Simulation summary

Formula; Space group; System; Method; Remark; Result
HfZrO4; Pc; Sc on Hf's site next to Si on Hf's site, polar orthorhombic phase, Hf and Zr in alternate (001) planes, charge 0, spin 1/2, about C1 symmetry, nucleus: Sc with 7 O at 2.04 to 2.80 Å, part of the defect, 2.8 Å from the atom with the most spin; DD-PBE0 on HSE06 geometries; "not checked against measurements; a lower, rearranged state exists"; quadrupole coupling eQVzz/h of ⁴⁵Sc -20.6 MHz
GaN (gallium(III) nitride); -; As_N-Sc_Ga associate, charge +2, spin 1, about Cs symmetry, nucleus: Sc with 4 N at 2.04 to 2.26 Å, 1 As at 2.52 Å and 3 Ga at 2.73 Å, part of the defect, 2.52 Å from the atom with the most spin; PBEsol on HSE06 geometries; not checked against measurements; quadrupole coupling eQVzz/h of ⁴⁵Sc -16.3 MHz
MgO (magnesia); -; Ga_Mg-Sc_Mg associate, charge -1, spin 1/2, about C2v symmetry, nucleus: Sc with 6 O at 2.15 to 2.32 Å, part of the defect and with the most spin; DD-PBE0 on HSE06 geometries; "not checked against measurements; the sign means little, as η is near 1"; quadrupole coupling eQVzz/h of ⁴⁵Sc -8.31 MHz
baddeleyite (zirconium dioxide); -; Cl_O-Sc_Zr associate, charge -1, spin 1/2, on the O site with 3 Zr at a mean 2.09 Å, about C1 symmetry, nucleus: Sc with 6 O at 2.03 to 2.61 Å and 1 Cl at 2.40 Å, part of the defect, 4.63 Å from the atom with the most spin; HSE06; not checked against measurements; "quadrupole coupling eQVzz/h of ⁴⁵Sc -16.7 MHz; field-gradient asymmetry η 0.38"